Computed values

formula, space group, case, method, remark, result
Heusler Ni2MnSn, Fm-3m, -0.8% biaxial strain in the (111) plane, DFT-PBEsol, -, computed bandgap energy 0.00 eV
NaScSi2O6, C2/c, -, SCAN, doubtful: it includes the strain energy of another functional's geometry, formation energy from the elements -3.23 eV per atom
MgS₂TeZn₂, Imm2, -, DFT-PBE, -, lowest zone-center optical phonon frequency (negative if imaginary) 57.91 cm-1
Se₂Zr, I4₁/amd, -, GFN1-xTB (tight binding), -, bulk modulus 46 GPa
N₃Ta₅V, Cm, -, MACE-MPA-0 (machine-learned potential), -, lowest zone-center optical phonon frequency (negative if imaginary) 91.92 cm-1
ScAgS2, R3m, -, DFT-PBEsol, -, a 3.700 Å; lattice constant c 20.28 Å; mass density 4.495 g/cc; mean nearest-neighbour (NN) spacing 2.480 Å; smallest first-neighbour distance of scandium 2.525 Å; first-shell Sc bond distance (max.) 2.615 Å
C₇Hf₆Ti, R3̄m, -, DFT-PBEsol, -, density of states within about 0.4 eV of the Fermi energy 0.155 states/eV per atom
AlGaInO₆Y, R3, +1% biaxial strain in the (0001) plane, r2SCAN+D3(BJ)-ATM, -, computed smallest direct gap 3.382 eV
ThTi2O6, C2/c, -1% uniaxial strain along [010], DFT-r2SCAN, -, E_strained − E_unstrained 0.687 meV per atom; uniaxial stress σ (positive in tension) -1.803 GPa
FePdB, Ima2, -, DFT-PBEsol, -, mass density 9.304 g/cc; mean nearest-neighbour (NN) spacing 2.212 Å; a 4.518 Å; b-axis lattice constant 5.288 Å; lattice constant c 5.172 Å; average Pd-site bond length (15 nearest neighbors) 2.609 Å
C₅Nb₃Ta₂, C2/m, -, DFT-r2SCAN, -, formation energy from the elements -0.72 eV per atom
Al₂HfO₆Sr, P4/mmm, at 3 GPa, DFT-r2SCAN, -, harmonic mean of the directional hole effective masses 0.864 m0